DFT results

Calculations on Pb₄Se₃SnTe₂ [R3m] (biaxially strained by -0.75% in the (11-20) plane) with GFN1-xTB (tight binding) yield an E_strained − E_unstrained of 1.723 meV atom⁻¹ and a half-trace of the in-plane stress tensor (compression negative) of -1.379 GPa.
With optB88-vdW, we obtain for Cu₃Ga₅Ru [I-4m2] an average DOS within approximately ±0.2 eV of the Fermi level of 0.440 states/eV per atom.
With RPA@r2SCAN, we obtain for As₂AuSi₄ [C2/m] an E_form of 0.22 eV/atom.
Calculations on CdMg₂O₅Zn₂ [I-4m2] with LMBJ yield a hole eff. mass (directional harmonic avg.) of 2.484 m₀.
With GGA-PBEsol, we obtain for C₅Hf₃W₂ [R-3m] a theoretical VBM–CBM gap of 0.00 eV.
Calculations on FeMnTi₂ [P4/mmm] (33% unlike-species pairs, P4/mmm ordering) with r²SCAN (remark: doubtful) yield an average volume per atom of 13.1 Å³ per atom.
With PBEsol+D3(BJ), we obtain for Ba₂Cd₂Cu₂Te₅ [C2/m] (remark: doubtful: it relaxed to a cell whose proportions differ from the given one's by over 8%) a hole eff. mass (directional harmonic avg.) of 0.236 m₀.
With SevenNet-l3i5 (machine-learned potential), we obtain for Co₅Mo₂Ru [Amm2] a B0 of 245 GPa.
With GGA-PBEsol, we obtain for Ba2Ni3P3 [Immm] an average DOS within approximately ±0.4 eV of the Fermi level of 0.703 states/eV per atom and a spin polarization near EF of -2.37 %.
With DFT-LDA, we obtain for Au₃V [Pm-3m] (ferromagnetic alignment) a theoretical VBM–CBM gap of 0.00 eV.
Calculations on C₄Ge₃Si [P-6m2] (uniaxial strain ∥ [11-20]: +2%) with CAM-B3LYP yield a theoretical minimum direct energy gap of 4.726 eV.
Calculations on Cu₂GeSSe₂ [Cmc2₁] ([100], [010] shear strain component = +3.38%) with r²SCAN yield a theoretical minimum direct energy gap of 0.283 eV.
With mBJ, we obtain for GaO₆Y₃ [Cmc2₁] a median energy of optical transitions of 10.24 eV.
Calculations on BiNSe₂U₂ [P-4m2] with GGA-PBEsol yield a net magnetic moment μ of 0.81 Bohr magnetons per atom.
Calculations on In5Ga2P5As2 [Imm2] with r²SCAN yield an electron effective mass of 0.07 m₀.
With r²SCAN, we obtain for NiOTe [P4/nmm] an E_form of -0.41 eV/atom.
With GFN1-xTB (tight binding), we obtain for Pt₇Zr [Fm-3m] (uniaxial strain ∥ [111]: +1.5%) an E_strained − E_unstrained of 0.400 meV atom⁻¹ and a uniaxial normal stress (compression negative) of 0.561 GPa.
With mBEEF, we obtain for I₆NbV [P-31m] (uniaxial strain ∥ [11-20]: +1.5%) a highest spin magnetic moment among all atomic sites of 2.524 μB.
With PET-OMat-S (machine-learned potential), we obtain for BaPd2Zn5 [Immm] (remark: without LO-TO splitting) an ω_max(Γ) of 235 cm^-1.
With MEAM (force field), we obtain for Ni2Al3 [I4/mmm] (-1.2% uniaxial strain along [100]) an E_strained − E_unstrained of 0.101 meV atom⁻¹ and a uniaxial normal stress (compression negative) of -0.275 GPa.
Calculations on 2H-tungsten ditelluride [P6₃/mmc] (under 4 GPa) with r2SCAN+rVV10 yield an average volume per atom of 23.8 Å³ per atom.
With SevenNet-l3i5 (machine-learned potential), we obtain for InC4S2F2 [P-1] (remark: doubtful: it includes the strain energy of another functional's geometry) an E_form of -0.34 eV/atom.
With PBEsol+DMFT, we obtain for Fe₂GaSi [P4/mmm] a largest long-lived d-shell local moment in the paramagnetic state of 0.238 μB, a largest instantaneous d-shell moment m_inst of 1.631 μB and a m*/m_band of 1.395.
With GGA-PBEsol, we obtain for TiSi2-type titanium digermanide (uniaxial strain ∥ [100]: +2%) an average DOS within approximately ±0.2 eV of the Fermi level of 0.353 states/eV per atom, an E_strained − E_unstrained of 3.924 meV atom⁻¹ and a uniaxial normal stress (compression negative) of 4.117 GPa.
Calculations on Au₂Pd₆Re [C2/m] with TPSS yield a R(589 nm) of 68.90 %, a refractive index n (λ = 589 nm) of 2.833, an extinction coefficient k at 589 nm of 4.663, a refractive index n (λ = 193 nm) of 1.101 and an extinction coefficient k at 193 nm of 1.632.
With MS-B86bl, we obtain for Al₃As₃InP [P3m1] an E_form of -0.45 eV/atom.
Calculations on MnRhTe [F-43m] with GGA-PBEsol yield a B0 of 129 GPa.
Calculations on KSrCO3F [P-6m2] with GGA-PBEsol yield a static dielectric constant κ of 13.2.
Calculations on CrFeV₂ [Fm-3m] (at the lattice parameters of V₂MoFe) with r2SCAN+SOC (remark: doubtful: the run may have ended in a false, metastable or unconverged electronic or spin state) yield an average DOS within approximately ±0.2 eV of the Fermi level of 0.366 states/eV per atom, a highest spin magnetic moment among all atomic sites of 0.052 μB and a maximum on-site orbital magnetic moment (absolute value) of 0.001 μB.
Calculations on Au3Cu7 [C2/m] (+2.4% uniaxial strain along [100]) with r²SCAN yield an average DOS within approximately ±0.2 eV of the Fermi level of 0.274 states/eV per atom, an E_strained − E_unstrained of 2.837 meV atom⁻¹ and a uniaxial normal stress (compression negative) of 2.531 GPa.
With r²SCAN, we obtain for ReTa₈ [I4/mmm] a lowest zone-centre optic mode frequency (negative when imaginary) of 84.99 cm^-1.
With GGA-PBEsol, we obtain for HfZrCSi [R3m] an E_form of -0.79 eV/atom.